1. La₃Tl₂Al (C2/m): HSE03 calculated band gap 0.00 eV
2. Ti₂ZnN MAX phase, biaxially strained by +2% in the (0001) plane, cell otherwise fixed: r2SCAN calculated band gap 0.00 eV
3. Sr₂Sb₂O₇ (Imma): RS-DDH calculated band gap 4.25 eV [experimental value: band gap = 3.86 eV]
4. Sr₄Sb₂O (I4mm), +2% strain along [001], no Poisson relaxation: r2SCAN calculated band gap 1.41 eV